compound  case  functional  remark  result
unsupported 4-cation-layer slab model of the rutile (P42/mnm) TiO2 (110) surface  2×1 in-plane cell, uptake of 4 HF per face per 38 Å²  r²SCAN+rVV10  not checked against measurements  mean bond length in cation layer 1 (counted from the surface, mean of both faces) 1.935 Å; mean bond length in cation layer 2 (counted from the surface, mean of both faces) 1.951 Å
isolated slab with 8 metal-atom layers built from bulk ferroelectric Pca21 HfO2 in the (011) orientation  polar axis along c, 1×2 cell, F⁻ adsorption on the positive face and F-for-O substitution on the negative face, 1 of each per 74 Å² cell  r²SCAN+rVV10  not checked against measurements  mean bond length in cation layer 1 (counted from the polarization's positive face) 2.089 Å; mean bond length in cation layer 2 (counted from the polarization's positive face) 2.134 Å; mean bond length in cation layer 3 (counted from the polarization's positive face) 2.113 Å; mean bond length in cation layer 4 (counted from the polarization's positive face) 2.126 Å; mean bond length in cation layer 5 (counted from the polarization's positive face) 2.118 Å; mean bond length in cation layer 6 (counted from the polarization's positive face) 2.116 Å